DFT results

Calculations on a Ta atom (in C8H24N4Ta; bonded to 4 N, and to Ru of the surface) of reacted Ta(NMe2)5 (split into C8H24N4Ta (on Ru) and C2H6N (on Ru)) on adsorbate-free Ru (0001) facet (surface coverage 0.99 nm⁻²) with RPBE ΔSCF on r2SCAN+rVV10 geometries (remark: its lab check passed, but had no case like this; its calibration, in a metal, may not carry over; other products may be lower; less sure for a transition metal in a compound) yield a Ta 4f7/2 core-level binding energy (CLBE, Fermi-level reference, aligned to one measured peak) of 23.75 eV. With a collision-limit estimate on ωB97M-V//PBE0-D3(BJ), we obtain for the gas-phase reaction GeH3(SiH3) → GeH2(SiH3) + H (remark: not checked against measurements) a common logarithm of an upper bound on the high-pressure-limit rate constant in s⁻¹ at 200 °C of -20.2, a common logarithm of an upper bound on the high-pressure-limit rate constant in s⁻¹ at 300 °C of -13.7 and a common logarithm of an upper bound on the high-pressure-limit rate constant in s⁻¹ at 400 °C of -9.0. With GGA-PBEsol, we obtain for ZrO2 (polar orthorhombic Pca2₁) doped with Ni on 6.25% of the cation sublattice and charge-balanced by vacancies on 3.12% of O sites (cell and ions relaxed to zero stress, single Zr30Ni2O62 SQS cell, single-domain state, 1 along the long axis, 3 along P measured from the fluorite phase) (remark: not checked against measurements) a d33 of -1.4 pm/V, a d31 of 0.1 pm/V, a d32 of -3.2 pm/V, a d15 of -0.4 pm/V, a d24 of 12.5 pm/V and an effective piezoelectric coefficient d33,f of a clamped film along c of -2.49 pm/V. With transition-state theory on rev-vdW-DF2//r2SCAN+rVV10, we obtain for HfI4 adsorbed on bare (110) face of molybdenum (1.12 nm² supercell) (remark: this method missed its lab check on desorption) an Arrhenius activation energy of molecular desorption at 250 °C of 5.10 eV, a base-10 logarithm of the rate constant for desorption of the intact molecule in s⁻¹ at 150 °C of -43.2, a base-10 logarithm of the rate constant for desorption of the intact molecule in s⁻¹ at 250 °C of -31.5, a base-10 logarithm of the rate constant for desorption of the intact molecule in s⁻¹ at 350 °C of -23.6 and a base-10 logarithm of the rate constant for desorption of the intact molecule in s⁻¹ at 450 °C of -18.0.